DFT results

Compound, Symmetry, Case, Method, Remark, Result
ZrSnGe2Si2N8, "Pm, #6", -, PBE, -, cell parameter a 8.266 angstrom; length of lattice vector b 3.149 angstrom; c 8.305 angstrom
lautite (CuAsS), "Pnma, #62", "(010) slab, 7.7 Å film", PBE, -, mean nearest-neighbor separation 2.256 angstrom; height difference between the highest and lowest nuclei in the film 6.016 angstrom; shortest interatomic contact 2.225 angstrom
ordered CuGa0.5Al0.5O2, "Pnnm, #58", -, PBE, -, ρ_calc 5.508 g/cm3; mean nearest-neighbor separation 1.900 angstrom; cell parameter a 5.124 angstrom; length of lattice vector b 11.49 angstrom; c 2.949 angstrom; Ga–neighbour distance averaged over the 6 closest atoms 2.008 angstrom
ordered In0.5Ga0.5As0.5Sb0.5, "Pmm2, #25", "(100) slab, 19.7 Å film", PBE, -, calculated band gap Eg 0.18 eV
CdMg2Ca2O5, "Immm, #71", -, MACE-MPA-0 (machine-learned potential), -, cell volume per atom 12.2 A^3/atom
SnPb3Mg2S6, "P3m1, #156", "tellurium substitutional on sulfur (site 2 of 6), 1 in 18", PBE, -, substitution energy 0.87 eV
CrSi2-type Sn2Hf, -, "(0001) slab, 10.3 Å film", PBE, -, density of electronic states g(E) within roughly 0.2 eV on either side of the Fermi level 0.681 states/eV per atom
Mg5Zn3O8, P-1, "Al substituting for Zn (site 2 of 2), 1 in 6", MACE-MPA-0 (machine-learned potential), -, substitution energy -1.77 eV
MoW2NbS8, "Pmm2, #25", "neutral niobium on the tungsten site (site 1 of 2), 24-atom cell", rev-vdW-DF2, -, density of electronic states g(E) within roughly 0.4 eV on either side of the Fermi level 0.288 states/eV per atom
GaSe, -, ultrathin sheet, r²SCAN, -, cell parameter a 3.768 angstrom; separation of the outermost nuclei along the surface normal 4.754 angstrom
Janus PtSSe, -, "ultrathin sheet, 3 layers", LDA, doubtful, work function φ 5.80 eV
YScSi2O7, "C2, #5", "neutral lithium interstitial, 33-atom cell", r²SCAN, -, maximum change in position of a host atom 0.355 angstrom
ordered Sn0.5Ge0.5STe0.75Se0.25, -, ultrathin sheet, PBE, -, formation energy per atom -0.15 eV/atom
ordered Mg0.25Cd0.5Zn0.25Te, "Amm2, #38", "bismuth substitutional on tellurium (next to 2 Cd, 1 Mg and 1 Zn), 1 in 16", r²SCAN, -, cell parameter a 4.519 angstrom; length of lattice vector b 9.098 angstrom; c 12.96 angstrom; average distance from the impurity site to the 4 nearest atoms 2.823 angstrom; lattice volume change on a per-atom basis 0.434 %
InSe, R3m, "sheet, 2 layers", PBE+D3(BJ), -, E_vac − E_VBM 5.63 eV
CsCl-type MnNi, -, -, PBEsol, -, magnetization M 2.20 μB/atom
ZrHf2N4, "Fd-3m, #227", -, PET-MAD-S 1.6 (machine-learned potential), -, cell volume per atom 13.2 A^3/atom
HfZrN2, P-6m2, -, PBE, doubtful, avg. Fermi velocity vF 4.643 10⁵ m/s
Sb2S3, "C2/m, #12", "ultrathin sheet, 2 layers", PBE+D3(BJ), -, EA 4.79 eV
CrCo2Si Heusler alloy, -, -, r²SCAN, -, density of electronic states g(E) within roughly 0.4 eV on either side of the Fermi level 0.426 states/eV per atom; highest spin moment of any atom 2.048 μ_B
MoW2Si6, "C222, #21", "(001) slab, 13.2 Å film", PBE, -, specific surface energy 1.99 J/m^2
VTiSi4, "F222, #22", -, PET-OMAD-S (machine-learned potential), without LO-TO splitting, top zone-centre optical mode 458 cm^-1
Nb3Sr2BaO9, "P-3m1, #164", -, r²SCAN, -, density of electronic states g(E) within roughly 0.4 eV on either side of the Fermi level 0.238 states/eV per atom
MoTiN2, "P-6m2, #187", "antimony substitutional on molybdenum, 11.1% Sb", PBEsol, -, cell parameter a 2.861 angstrom; c 5.531 angstrom; average distance from the impurity site to the 6 nearest atoms 2.277 angstrom; lattice volume change on a per-atom basis 1.752 %